Simulation summary

Formula	Space group	System	Method	Remark	Result
LiMg14Sn	Amm2	-	LAK	-	computed energy gap 0.00 eV
SnGeO2	P4/nmm	+1.5% biaxial strain in the (001) plane	rVV10	without LO-TO splitting	top zone-centre optical mode 491 cm^-1
Y3Fe8Ga3Sn	P63mc	-	DFT-PBE	-	magnetic moment per atom 0.87 Bohr magnetons per atom
Ba2BiSbS6	C2/m	-	SevenNet-0 (machine-learned potential)	-	cell volume per atom 27.6 A^3/atom